Simulation summary

PET-MAD-S 1.6+D3(BJ) (machine-learned potential) run on BiSb₃Te₆ (P1, #1), neutral vacant Te site (site 4 of 6), 30-site supercell, all Δμ = 0 relative to the elemental phases finished: formation energy E_f = 1.7 eV
SCAN run on Bi3SbSe3Te3 (Cm), (010) surface, 4.2 Å film (remark: doubtful: it includes the strain energy of another functional's geometry) finished: surface energy σ = 0.2 J m⁻²
WC run on (100)-oriented TiPdSi₂ surface (Pmn2₁, #31), film 3.9 angstroms in thickness (remark: doubtful: it includes the strain energy of another functional's geometry) finished: surface energy σ = 1.4 J m⁻²
PBEsol run on GeSiC (P3m1, #156), neutral Si-on-C antisite defect (next to 1 Ge and 3 Si), 24-atom simulation cell finished: density of states within about 0.4 eV of the Fermi energy = 0.194 states/eV per atom